orthorhombic Mo2PtRh (space group Pmm2, #25) / SevenNet-0 (machine-learned potential) / formation energy: -0.36 eV/atom
SrPtZn2Ga (space group Imm2) / HSE / formation energy: -0.56 eV/atom